First-principles data

compound, symmetry, case, functional, result
BaAg₂SiSe₄, "I-42m, #121", "biaxially strained by +1.5% in the (001) plane, cell otherwise fixed", HISS, calculated minimum direct energy gap 2.329 eV; strain energy 4.375 meV/atom; mean in-plane stress (negative in compression) 1.699 GPa
Na₂Ga₂O₂SSe, "Pm, #6", (001)-plane biaxial strain: -2%, HSE06, calculated minimum direct energy gap 3.550 eV
K₂SeI₄, "I4/mmm, #139", -, HSE06, calculated minimum direct energy gap 2.551 eV
In6WO12, R-3, +3% biaxial strain in the (0001) plane, HSE06, calculated minimum direct energy gap 3.568 eV